Simulation summary

Crystal  Case  Theory  Remark  Result
RuAl(110) contact on Cu2O(110)  -  r²SCAN+rVV10 with HSE06 band edges  this method failed a lab check: a barrier's change between two metals on one substrate  electron barrier height 0.99 eV; hole barrier height 0.96 eV
Y4C5(010) on Y2GeO5(20-1)  -  r²SCAN+rVV10  -  minimum interfacial distance 2.17 angstrom; interfacial dipole 0.41 eV
Na2O(110)/GaP(110)  -  r²SCAN+rVV10 with HSE06 band edges  -  VBM of the film relative to the substrate -2.65 eV; CBM of the film relative to the substrate -1.27 eV
Sr/α-Ga2O3(0001) interface  -  r2SCAN meta-GGA  -  interfacial energy γ -3.10 J/m²
CoAl(110) on Sc2O3(110)  -  r²SCAN+rVV10  -  minimum interfacial distance 1.89 angstrom; interfacial dipole 2.40 eV
ErSb(100) contact on Ag2SiS3(001)  -  r²SCAN+rVV10 with HSE06 band edges  this method failed a lab check: a barrier's change between two metals on one substrate; 4f levels left out  electron barrier height 0.84 eV; hole barrier height 1.66 eV
Zr3Nb on an a-HfSiO4 substrate  -  r2SCAN meta-GGA  a learned potential made the glass  Φm of the separated electrode 3.286 eV; rigid work of separation 2.818 J/m²
FePt on an a-ZrO2 substrate  -  r²SCAN with HSE06 band edges  a learned potential made the glass; doubtful  hole barrier height 3.199 eV
Pd4S(110) contact on Ca3V2O8(100)  -  r²SCAN+rVV10 with HSE06 band edges  this method failed a lab check: a barrier's change between two metals on one substrate  electron barrier height 1.14 eV; hole barrier height 3.86 eV
CoAl(110) on KBr(110)  -  r²SCAN+rVV10  this method failed a lab check: a work of adhesion's change between two substrates  W_sep 0.43 J/m²; work of adhesion (limited to the metal's work of cohesion) 0.43 J/m²; equilibrium wetting angle θeq 147 deg
ScRh3/3C-SiC(110) interface  -  r²SCAN with HSE06 band edges  this method failed its lab check  electron barrier height 0.61 eV; hole barrier height 1.61 eV
VTc(110) on Cu2O(110)  -  r²SCAN+rVV10  this method failed a lab check: work of separation  W_sep 3.29 J/m²
Fm-3m MgO(100) on P42/nmc ZrO2(001)  -  r²SCAN+rVV10 with HSE06 band edges  -  VBM of the film relative to the substrate 2.06 eV; CBM of the film relative to the substrate 3.06 eV
C in place of N at the interface of Pd(001) on GaN(0001)  1.42×10¹⁴ per cm²  HSE06 hybrid DFT  the cell has a built-in field; a lone dopant may differ; an idealized interface; the same calculation in r2SCAN failed its lab check on Si and Ge  n-type Schottky barrier ΦBn 1.79 eV; φB,p 1.40 eV
CoSn2(100) on 6H SiC(0001)B  -  r²SCAN+rVV10  -  minimum interfacial distance 2.16 angstrom; interfacial dipole -0.20 eV
Ru3Co on an a-HfO2 substrate  -  r2SCAN meta-GGA  a learned potential made the glass  Φm of the separated electrode 4.520 eV; rigid work of separation 1.974 J/m²